compound, theory, result
I4/mmm Cs₂HgO₂(001)/Fm3̄m LiF(100) junction, r2SCAN+rVV10 with HSE06 band edges, valence band step from LiF to Cs₂HgO₂ 3.83 eV; conduction band step from LiF to Cs₂HgO₂ -4.61 eV
P6₃mc CdS(112̄0)/I4/mmm Ba₂HfS₄(001) junction, r2SCAN+rVV10 with HSE06 band edges, valence band step from Ba₂HfS₄ to CdS 0.304 eV; conduction band step from Ba₂HfS₄ to CdS 0.873 eV